Compound  Space group  System  Theory  Remark  Result
titanium niobium tin carbide (TiNbSnC)  #187  -  r²SCAN  -  computed electronic band gap 0.0 eV
TiRhCuGa intermetallic  #216  +2.4% biaxial strain parallel to (111)  HSE06  -  computed electronic band gap 0.0 eV
Ag<sub>2</sub>VPO<sub>6</sub>  #12  under 6 GPa pressure  r2SCAN+D3(BJ)-ATM  -  one-third of the trace of the high-frequency dielectric tensor 4.892; long-wavelength index of refraction (isotropic average) 2.212
K2Li4LaAcAs4  C2/m  -  PBEsol  -  mean K–neighbor distance (12 nearest neighbors) 3.455 Å
Sc<sub>2</sub>TiZn<sub>6</sub> intermetallic  #191  -  MACE-MPA-0 (machine-learned potential)  -  Voigt–Reuss–Hill shear modulus 55.12 GPa; Young's modulus (Voigt–Reuss–Hill average) 135.0 GPa; elastic constant C<sub>11</sub> 184.0 GPa; elastic constant C<sub>12</sub> 46.20 GPa; elastic constant C<sub>13</sub> 43.30 GPa; elastic constant C<sub>33</sub> 118.2 GPa
Ru<sub>3</sub>CuAl<sub>2</sub> intermetallic  #156  lattice parameters set to Ag<sub>3</sub>CuAl<sub>2</sub> values  HSE12s+SOC  -  N(E) within ~0.2 eV of E<sub>F</sub> 0.661 states/eV per atom
vanadium(IV) oxide(R)  -  under biaxial strain of +1.5% in the (110) plane, other dimensions fixed  v2-sregTM  -  magnetic moment per atom 0.3 Bohr magnetons per atom
SrCaCdAsSb  #36  -  vdW-DF-cx  -  ΔH<sub>f</sub> -1.0 eV per atom
Sr2NaO2Br  R-3m  -  r²SCAN  -  mean atomic volume 24 Å^3/atom
ordered Sc<sub>0.875</sub>Ga<sub>0.125</sub>N  #65  -  PBEsol  -  mean atomic volume 11 Å^3/atom
barium nickel nitride (Ba<sub>2</sub>NiN<sub>2</sub>)  #69  -  AK13  -  magnetic moment per atom 0.0 Bohr magnetons per atom
SrCu<sub>2</sub>Sn<sub>2</sub> intermetallic  #12  -  r²SCAN  -  ΔH<sub>f</sub> -0.4 eV per atom
ordered In<sub>0.5</sub>Al<sub>0.5</sub>GaS<sub>3</sub>  #8  -  PBEsol  doubtful  orientationally averaged effective hole mass (harmonic average) 1.482 m_0
Ti<sub>6</sub>PtAu intermetallic  #200  -  r²SCAN  -  room-temperature resistivity 58 μΩ-cm
ordered Mg<sub>0.75</sub>Zn<sub>0.25</sub>O  #47  uniaxial [010] strain of -1%  PBEsol  -  elastic strain energy 0.784 meV per atom; σ<sub>uniaxial</sub> (tensile > 0) -2.379 GPa
Ca2SnSe2S  Imm2  +2.25% biaxial strain in the (001) plane  LDA  -  mean atomic volume 25 Å^3/atom
WReSSe3  Pmn21  -  r2SCAN+rVV10  -  mean atomic volume 20 Å^3/atom
PdP<sub>2</sub>O<sub>6</sub>  #53  uniaxial [100] strain of +1.5%  PBEsol  -  frequency of the lowest Γ-point optical mode (negative values denote imaginary frequencies) 47.33 cm⁻¹
thallium bismuth oxide (TlBiO<sub>4</sub>)  #65  -  r²SCAN  doubtful: a reported test of magnetic order or of stability may not show what is said of it  highest phonon frequency at q = 0 for the cell used in the calculation 624.4 cm⁻¹
yttrium scandium selenide (YScSe<sub>2</sub>)  #160  -  HSE06  -  N(E) within ~0.2 eV of E<sub>F</sub> 0.197 states/eV per atom; ⟨v<sub>F</sub>⟩ 3.042 10⁵ m/s
thallium rubidium sulfide (Tl<sub>3</sub>RbS<sub>2</sub>)  #115  under 0.5 GPa pressure  LDA  -  frequency of the lowest Γ-point optical mode (negative values denote imaginary frequencies) -62.66 cm⁻¹
delta-Sb<sub>2</sub>Te  -  uniaxial [1-100] strain of +1.6%  rVV10  -  N(E) within ~0.2 eV of E<sub>F</sub> 0.062 states/eV per atom; elastic strain energy 1.294 meV per atom; σ<sub>uniaxial</sub> (tensile > 0) 0.777 GPa
Ag2 Hg1 S3 Se1 Sn1  Cm  -  HSE06  -  ΔH<sub>f</sub> -0.3 eV per atom
Mg<sub>6</sub>NiPtPd<sub>4</sub> intermetallic  #139  uniaxial [001] strain of +0.8%  PBEsol  without LO-TO splitting  top zone-centre optical mode 330 cm⁻¹